{"formula": "ScNb2B6", "sg": "P6/mmm", "xc": "r2SCAN", "energy of formation [eV per atom]": -0.90}
{"formula": "Tl2Nb3Se6", "sg": "R32", "xc": "G₀W₀@r2SCAN", "narrowing of the bands at the Fermi level by G0W0 from r2SCAN [%]": -2, "occupied bandwidth by G0W0 from r2SCAN [eV]": 8.29, "quasiparticle weight Z at the Fermi level by G0W0 from r2SCAN": 0.649}
{"formula": "HfV2O6", "sg": "Pbcn", "xc": "HSE06, on the structure from r2SCAN+U", "electronic permittivity in HSE06": 5.98}
{"formula": "AcCu2Al5", "sg": "Immm", "xc": "r2SCAN", "energy of formation [eV per atom]": -0.38}
{"formula": "Rb2N2Cl (10-1) surface", "sg": "C2/m", "xc": "r2SCAN+rVV10", "work function [eV]": 1.80}
{"formula": "Li2CuAs", "sg": "P63/mmc", "xc": "r2SCAN", "bulk modulus [GPa]": 57}
{"formula": "Er3RhZn2", "sg": "P-3m1", "xc": "r2SCAN", "remark": "4f moments left out", "net moment [μB per atom]": 0.00}
{"formula": "double perovskite Ba2MgWO6", "sg": "Fm-3m", "xc": "r2SCAN0", "energy of formation [eV per atom]": -2.99}
{"formula": "Ba2AlGe2", "sg": "Ibam", "xc": "r2SCAN", "bulk modulus [GPa]": 34}
{"formula": "Tb4Bi3", "sg": "I-43d", "xc": "PBEsol, at 300 K with vibrations", "volume at 300 K with vibrations by PBEsol [Å³ per atom]": 28.80}
{"formula": "Ca2ZnSe2S", "sg": "Cmc21", "xc": "HSE06", "calculated least direct gap [eV]": 3.28, "density [g/cm³]": 3.33, "energy above competing phases [meV/atom]": 143}
{"formula": "TaNb3Ga2C2", "sg": "P3m1", "xc": "r2SCAN", "width of the hyperbolic range of photon energy [eV]": 0.00, "chroma C*": 1, "lightness L*": 74, "redness a*": 0.00, "yellowness b*": -1, "least plasma energy over polarisations [eV]": 2.84}